compound  space group  functional  result
VS  P63/mmc  r²SCAN  Vzz(V) -1.24 ×10²¹ V/m²; EFG asymmetry parameter η at the V site 0.22; abs(CQ) for V 1.55 MHz; V NQR frequency ν_NQR (highest line) 0.331 MHz; Vzz(S) 0.71 ×10²¹ V/m²; EFG asymmetry parameter η at the S site 0.69
intermetallic Mg2Pt2Zn3  C2/m, no. 12  r²SCAN  Vzz(Mg) 0.59 ×10²¹ V/m²; EFG asymmetry parameter η at the Mg site 0.28; abs(CQ) for Mg 2.86 MHz; Mg NQR frequency ν_NQR (highest line) 0.844 MHz
AgGeTeS  Cm, no. 8  r2SCAN+rVV10  Vzz(Te) 38.7 ×10²¹ V/m²; EFG asymmetry parameter η at the Te site 0.88; Vzz(S) 9.75 ×10²¹ V/m²; EFG asymmetry parameter η at the S site 0.31; abs(CQ) for S 16.4 MHz; S NQR frequency ν_NQR (highest line) 8.32 MHz
RaNiH4  Cmcm  r²SCAN  Vzz(Ra) 14.9 ×10²¹ V/m²; EFG asymmetry parameter η at the Ra site 0.31; Vzz(Ni) 12.8 ×10²¹ V/m²; EFG asymmetry parameter η at the Ni site 0.67; abs(CQ) for Ni 50.3 MHz; Ni NQR frequency ν_NQR (highest line) 27.0 MHz
C17H12FN3OS2  P-1, no. 2  r2SCAN+rVV10  Vzz(O) -14.1 ×10²¹ V/m²; EFG asymmetry parameter η at the O site 0.15; abs(CQ) for O 8.75 MHz; O NQR frequency ν_NQR (highest line) 2.61 MHz; Vzz(F) 27.1 ×10²¹ V/m²; EFG asymmetry parameter η at the F site 0.19
Ba3InGe (barium indium germanide)  Fmmm, no. 69  r²SCAN  Vzz(In) -9.11 ×10²¹ V/m²; EFG asymmetry parameter η at the In site 0.24; abs(CQ) for In 170 MHz; In NQR frequency ν_NQR (highest line) 28.2 MHz; Vzz(Ge) 12.0 ×10²¹ V/m²; EFG asymmetry parameter η at the Ge site 0.09
intermetallic MnPt4Zn5  Pmma, no. 51  r²SCAN  Vzz(Mn) -3.76 ×10²¹ V/m²; EFG asymmetry parameter η at the Mn site 0.37; abs(CQ) for Mn 30.0 MHz; Mn NQR frequency ν_NQR (highest line) 8.78 MHz
K3CaCr2Cl9 (potassium calcium chromium chloride)  P-3m1, no. 164  r2SCAN+U+rVV10  Vzz(Ca) -0.52 ×10²¹ V/m²; EFG asymmetry parameter η at the Ca site 0.00; abs(CQ) for Ca 0.509 MHz; Ca NQR frequency ν_NQR (highest line) 0.109 MHz; Vzz(Cr) 0.07 ×10²¹ V/m²; EFG asymmetry parameter η at the Cr site 0.00
AgV2Br6  P-31m  r2SCAN+U+rVV10  Vzz(Ag) -1.17 ×10²¹ V/m²; EFG asymmetry parameter η at the Ag site 0.04; Vzz(V) 3.15 ×10²¹ V/m²; EFG asymmetry parameter η at the V site 0.65; abs(CQ) for V 3.95 MHz; V NQR frequency ν_NQR (highest line) 0.810 MHz
BaSn2  P-3m1  r²SCAN  Vzz(Ba) 3.32 ×10²¹ V/m²; EFG asymmetry parameter η at the Ba site 0.00; abs(CQ) for Ba 18.9 MHz; Ba NQR frequency ν_NQR (highest line) 9.47 MHz; Vzz(Sn) -8.79 ×10²¹ V/m²; EFG asymmetry parameter η at the Sn site 0.00
intermetallic Zn7Ga2  P-31m, no. 162  r²SCAN  Vzz(Ga) -3.84 ×10²¹ V/m²; EFG asymmetry parameter η at the Ga site 0.00; abs(CQ) for Ga 15.9 MHz; Ga NQR frequency ν_NQR (highest line) 7.93 MHz
Pt6ZnGa  P4/mmm  r²SCAN  Vzz(Zn) 0.17 ×10²¹ V/m²; EFG asymmetry parameter η at the Zn site 0.00; abs(CQ) for Zn 0.508 MHz; Zn NQR frequency ν_NQR (highest line) 0.152 MHz; Vzz(Ga) -0.17 ×10²¹ V/m²; EFG asymmetry parameter η at the Ga site 0.00
CsRbPdS2  Imm2  r2SCAN+rVV10  Vzz(Cs) 8.82 ×10²¹ V/m²; EFG asymmetry parameter η at the Cs site 0.54; abs(CQ) for Cs 0.731 MHz; Cs NQR frequency ν_NQR (highest line) 0.152 MHz; Vzz(Rb) 4.76 ×10²¹ V/m²; EFG asymmetry parameter η at the Rb site 0.65
intermetallic RhPt6Cu2  P4_2/mnm, no. 136  r²SCAN  Vzz(Rh) -3.51 ×10²¹ V/m²; EFG asymmetry parameter η at the Rh site 0.50; Vzz(Cu) -0.19 ×10²¹ V/m²; EFG asymmetry parameter η at the Cu site 0.21; abs(CQ) for Cu 1.01 MHz; Cu NQR frequency ν_NQR (highest line) 0.509 MHz
AgAuBr2  C2/m  r2SCAN+rVV10  Vzz(Ag) 9.79 ×10²¹ V/m²; EFG asymmetry parameter η at the Ag site 0.02; Vzz(Br) 36.7 ×10²¹ V/m²; EFG asymmetry parameter η at the Br site 0.06; abs(CQ) for Br 274 MHz; Br NQR frequency ν_NQR (highest line) 137 MHz
intermetallic LaCo4Cu  P-6m2, no. 187  r²SCAN  Vzz(La) 3.53 ×10²¹ V/m²; EFG asymmetry parameter η at the La site 0.00; abs(CQ) for La 17.6 MHz; La NQR frequency ν_NQR (highest line) 3.76 MHz; Vzz(Cu) -5.31 ×10²¹ V/m²; EFG asymmetry parameter η at the Cu site 0.00
Y3Mg2RhIr2Zn  Amm2, no. 38  r²SCAN  Vzz(Mg) -0.86 ×10²¹ V/m²; EFG asymmetry parameter η at the Mg site 0.01; abs(CQ) for Mg 4.14 MHz; Mg NQR frequency ν_NQR (highest line) 1.24 MHz; Vzz(Rh) 4.99 ×10²¹ V/m²; EFG asymmetry parameter η at the Rh site 0.46
CsMnICl2  R-3m, no. 166  r2SCAN+U+rVV10  Vzz(I) 30.4 ×10²¹ V/m²; EFG asymmetry parameter η at the I site 0.04; abs(CQ) for I 506 MHz; I NQR frequency ν_NQR (highest line) 152 MHz; Vzz(Cl) -5.78 ×10²¹ V/m²; EFG asymmetry parameter η at the Cl site 0.77
intermetallic AgAu4Zn  C2/m, no. 12  r²SCAN  Vzz(Ag) 3.70 ×10²¹ V/m²; EFG asymmetry parameter η at the Ag site 0.79; Vzz(Zn) -1.30 ×10²¹ V/m²; EFG asymmetry parameter η at the Zn site 0.57; abs(CQ) for Zn 3.83 MHz; Zn NQR frequency ν_NQR (highest line) 1.09 MHz
intermetallic Ta2Co3Rh3  Pmmm, no. 47  r²SCAN  Vzz(Ta) 1.30 ×10²¹ V/m²; EFG asymmetry parameter η at the Ta site 0.73; abs(CQ) for Ta 99.4 MHz; Ta NQR frequency ν_NQR (highest line) 20.1 MHz
V3O2F5  Immm, no. 71  r2SCAN+U  Vzz(O) -1.18 ×10²¹ V/m²; EFG asymmetry parameter η at the O site 0.66; abs(CQ) for O 0.728 MHz; O NQR frequency ν_NQR (highest line) 0.204 MHz
SrCa2CrF8 (strontium calcium chromium fluoride)  Pmmm, no. 47  r2SCAN+U  Vzz(Sr) 1.71 ×10²¹ V/m²; EFG asymmetry parameter η at the Sr site 0.65; abs(CQ) for Sr 12.6 MHz; Sr NQR frequency ν_NQR (highest line) 2.02 MHz; Vzz(Ca) 2.50 ×10²¹ V/m²; EFG asymmetry parameter η at the Ca site 0.78
Ba4LaNb3O12 (barium lanthanum niobium oxide)  Fmm2, no. 42  r²SCAN  Vzz(La) 1.57 ×10²¹ V/m²; EFG asymmetry parameter η at the La site 0.51; abs(CQ) for La 7.83 MHz; La NQR frequency ν_NQR (highest line) 1.63 MHz
VP2H8Br6  I4/m  r2SCAN+rVV10  Vzz(H) 1.62 ×10²¹ V/m²; EFG asymmetry parameter η at the H site 0.00; abs(CQ) for H 0.112 MHz; H NQR frequency ν_NQR (highest line) 0.084 MHz
Ta3CrGa2C2  P3m1  r²SCAN  Vzz(Cr) 0.44 ×10²¹ V/m²; EFG asymmetry parameter η at the Cr site 0.00; abs(CQ) for Cr 1.58 MHz; Cr NQR frequency ν_NQR (highest line) 0.791 MHz
TlRuCl6 (thallium ruthenium chloride)  C2/c, no. 15  r2SCAN+rVV10  Vzz(Tl) 3.91 ×10²¹ V/m²; EFG asymmetry parameter η at the Tl site 0.06; Vzz(Ru) -3.42 ×10²¹ V/m²; EFG asymmetry parameter η at the Ru site 0.30; abs(CQ) for Ru 38.0 MHz; Ru NQR frequency ν_NQR (highest line) 11.2 MHz
PbBOF3  P2_1/c, no. 14  r2SCAN+rVV10  Vzz(Pb) -8.92 ×10²¹ V/m²; EFG asymmetry parameter η at the Pb site 0.29; Vzz(B) -0.99 ×10²¹ V/m²; EFG asymmetry parameter η at the B site 0.75; abs(CQ) for B 0.976 MHz; B NQR frequency ν_NQR (highest line) 0.532 MHz
AgPd(IO3)3  P-1, no. 2  r²SCAN  Vzz(Ag) 6.77 ×10²¹ V/m²; EFG asymmetry parameter η at the Ag site 0.63
FrRu(SO4)2  C2/m, no. 12  r²SCAN  Vzz(S) -2.39 ×10²¹ V/m²; EFG asymmetry parameter η at the S site 0.11; abs(CQ) for S 4.01 MHz; S NQR frequency ν_NQR (highest line) 2.01 MHz
Cs2Zn3GeP4  C222, no. 21  r2SCAN+rVV10  Vzz(Cs) -5.52 ×10²¹ V/m²; EFG asymmetry parameter η at the Cs site 0.17; abs(CQ) for Cs 0.458 MHz; Cs NQR frequency ν_NQR (highest line) 0.098 MHz; Vzz(Ge) -2.06 ×10²¹ V/m²; EFG asymmetry parameter η at the Ge site 0.01
NaMoP2O7  P2_1/c, no. 14  r2SCAN+U  Vzz(Na) -0.88 ×10²¹ V/m²; EFG asymmetry parameter η at the Na site 0.46; abs(CQ) for Na 2.22 MHz; Na NQR frequency ν_NQR (highest line) 1.15 MHz; Vzz(Mo) -0.67 ×10²¹ V/m²; EFG asymmetry parameter η at the Mo site 0.57
Cs2Zn(SO4)2·6H2O  P21/c  r²SCAN  Vzz(Cs) 2.87 ×10²¹ V/m²; EFG asymmetry parameter η at the Cs site 0.99; abs(CQ) for Cs 0.238 MHz; Cs NQR frequency ν_NQR (highest line) 0.046 MHz; Vzz(Zn) -2.84 ×10²¹ V/m²; EFG asymmetry parameter η at the Zn site 0.69